{"compound": "β-N₄Si₃", "space_group": "P6₃/m", "system": "carbon interstitial, total spin moment of 1 μB in the -1 charge state and 0 μB in the -2 charge state, with a metastable structure in the -2 charge state", "method": "HSE06 hybrid DFT", "remark": "one vibration describes it poorly; such barriers missed their lab check, and real ones can be far lower", "classical capture barrier from the configuration-coordinate curves (electron capture at charge -1) [eV]": 0.81, "Marcus capture barrier (electron capture at charge -1) [eV]": 0.07, "Marcus capture barrier (hole capture at charge -2) [eV]": 1.15}
{"compound": "alpha-GaN", "system": "mercury at the gallium position, M_tot = 1 μ_B at q = 0, M_tot = 0 μ_B at q = -1", "method": "r2SCAN meta-GGA", "remark": "from an extrapolated curve; such barriers missed their lab check, and real ones can be far lower", "classical capture barrier from the configuration-coordinate curves (hole capture at charge -1) [eV]": 0.02, "Marcus capture barrier (hole capture at charge -1) [eV]": 0.01}
{"compound": "ordered Hf₀.₅Zr₀.₅O₂", "space_group": "Pc", "system": "gallium at the hafnium position, M_tot = 1 μ_B at q = -2, M_tot = 0 μ_B at q = -3", "method": "DD-r2SCAN", "remark": "one charge is never the lowest (negative U); the same atoms are lower as another defect; a lower electronic state was found; such barriers missed their lab check, and real ones can be far lower", "classical capture barrier from the configuration-coordinate curves (electron capture at charge -2) [eV]": 0.08, "Marcus capture barrier (electron capture at charge -2) [eV]": 0.10}
{"compound": "monoclinic HfO2", "space_group": "P21/c", "system": "interstitial Ir, net spin 1 μB at charge +2 and 0 μB at charge +1", "method": "HISS", "remark": "such barriers missed their lab check, and real ones can be far lower", "classical capture barrier from the configuration-coordinate curves (electron capture at charge +2) [eV]": 1.41, "Marcus capture barrier (electron capture at charge +2) [eV]": 1.63}
{"compound": "4H-CSi", "system": "hydrogen–nitrogen complex (Hᵢ–N_C), k configuration on the C sublattice, M(q = +2) = 0 μ_B, M(q = +1) = 1 μ_B", "method": "HISS", "remark": "it has rearranged away from the named sites; one charge is never the lowest (negative U); the pair isn't bound at some charges; one vibration describes it poorly; from an extrapolated curve; such barriers missed their lab check, and real ones can be far lower", "classical capture barrier from the configuration-coordinate curves (electron capture at charge +2) [eV]": 0.04, "Marcus capture barrier (electron capture at charge +2) [eV]": 0.11, "Marcus capture barrier (hole capture at charge +1) [eV]": 0.00}
{"compound": "zinc-blende InP", "space_group": "F-43m", "system": "gold at the indium position, M_tot = 2 μ_B at q = 0, M_tot = 1 μ_B at q = -1", "method": "DD-r2SCAN", "remark": "the spin is unsure; from an extrapolated curve; such barriers missed their lab check, and real ones can be far lower", "classical capture barrier from the configuration-coordinate curves (electron capture at charge 0) [eV]": 1.22, "classical capture barrier from the configuration-coordinate curves (hole capture at charge -1) [eV]": 0.32}
{"compound": "diamond cubic Si", "system": "carbon–arsenic complex (Cᵢ–As_Si), total spin moment of 0 μB in the +1 charge state and 1 μB in the 0 charge state, with a metastable structure in the 0 charge state", "method": "HISS", "remark": "from an extrapolated curve; such barriers missed their lab check, and real ones can be far lower", "classical capture barrier from the configuration-coordinate curves (hole capture at charge 0) [eV]": 1.08}
{"compound": "GaInO₄Zn", "space_group": "P2/m", "system": "hydrogen–vacancy complex (Hᵢ–Vac_Ga), cation-ordered cell, M = 1 μB at charge +1, M = 0 μB at charge 0", "method": "HSE06 hybrid DFT", "remark": "one charge is never the lowest (negative U); the carrier changes its orbital on the way; from an extrapolated curve; such barriers missed their lab check, and real ones can be far lower", "classical capture barrier from the configuration-coordinate curves (hole capture at charge 0) [eV]": 0.00}
{"compound": "m-O₂Zr", "system": "lithium at the zirconium position, M_tot = 0 μ_B at q = -1, M_tot = 1 μ_B at q = -2", "method": "HSE06 hybrid DFT", "remark": "one charge is never the lowest (negative U); one vibration describes it poorly; the host also self-traps holes; from an extrapolated curve; such barriers missed their lab check, and real ones can be far lower", "classical capture barrier from the configuration-coordinate curves (hole capture at charge -2) [eV]": 0.52, "Marcus capture barrier (hole capture at charge -2) [eV]": 0.14}
{"compound": "diamond-cubic Ge", "system": "manganese interstitial, M_tot = 5 μ_B at q = +2, M_tot = 4 μ_B at q = +1", "method": "r2SCAN meta-GGA", "remark": "the carrier changes its orbital on the way; such barriers missed their lab check, and real ones can be far lower", "classical capture barrier from the configuration-coordinate curves (hole capture at charge +1) [eV]": 0.05}
{"compound": "α-quartz O₂Si", "system": "silver interstitial, M_tot = 0 μ_B at q = +1, M_tot = 1 μ_B at q = 0", "method": "HSE06 hybrid DFT", "remark": "one charge is never the lowest (negative U); one vibration describes it poorly; from an extrapolated curve; such barriers missed their lab check, and real ones can be far lower", "classical capture barrier from the configuration-coordinate curves (electron capture at charge +1) [eV]": 0.07, "Marcus capture barrier (electron capture at charge +1) [eV]": 0.00}
{"compound": "beta-Ga₂O₃", "space_group": "C2/m", "system": "hydrogen–vacancy complex (Hᵢ–Vac_O), 4-fold Ga-coordinated O site, mean distance 2.01 Å, total magnetic moment 0 μB for q = +3 and 1 μB for q = +2, metastable configuration for q = +2", "method": "DD-r2SCAN", "remark": "one charge is never the lowest (negative U); the pair isn't bound at some charges; from an extrapolated curve; such barriers missed their lab check, and real ones can be far lower", "classical capture barrier from the configuration-coordinate curves (electron capture at charge +3) [eV]": 0.03, "Marcus capture barrier (electron capture at charge +3) [eV]": 0.00}
{"compound": "α-Al2O3", "space_group": "R-3c", "system": "Rh on Al's site, net spin 2 μB at charge -2 and 1 μB at charge -3", "method": "DD-r2SCAN", "remark": "one charge is never the lowest (negative U); a lower electronic state was found; one vibration describes it poorly; such barriers missed their lab check, and real ones can be far lower", "classical capture barrier from the configuration-coordinate curves (electron capture at charge -2) [eV]": 0.62, "Marcus capture barrier (electron capture at charge -2) [eV]": 0.31}
{"compound": "wurtzite AlN", "system": "germanium at the aluminum position, M_tot = 0 μ_B at q = +1, M_tot = 1 μ_B at q = 0", "method": "r2SCAN meta-GGA", "remark": "one charge is never the lowest (negative U); from an extrapolated curve; such barriers missed their lab check, and real ones can be far lower", "classical capture barrier from the configuration-coordinate curves (electron capture at charge +1) [eV]": 0.16, "Marcus capture barrier (electron capture at charge +1) [eV]": 0.18, "Marcus capture barrier (hole capture at charge 0) [eV]": 1.96}
{"compound": "B4 OZn", "system": "nitrogen at the oxygen position, M_tot = 1 μ_B at q = 0, M_tot = 0 μ_B at q = -1", "method": "HSE06 hybrid DFT", "remark": "this level is far from its measurements; such barriers missed their lab check, and real ones can be far lower", "classical capture barrier from the configuration-coordinate curves (electron capture at charge 0) [eV]": 0.05, "Marcus capture barrier (electron capture at charge 0) [eV]": 0.07, "Marcus capture barrier (hole capture at charge -1) [eV]": 0.17}